First-principles data

| formula | system | functional | remark | Co 2p3/2 core-level binding energy relative to E_F (calibrated against one experimental peak) [eV] |
|---|---|---|---|---|
| bare Co(0001) | surface Co atom (bonded to 9 Co, and to N of the adsorbate; 0.1 Å above the adsorbate-free surface's top heavy atom) beside the adsorbed product of the step NH3 → NH2* + H* (NH3 dissociates at a bond to H), coverage 1.19 per nm² | r2SCAN ΔSCF on r2SCAN+rVV10 geometries | its calibration, in a metal, may not carry over; the product may have lower forms; about the mean of a spin-split line | 778.44 |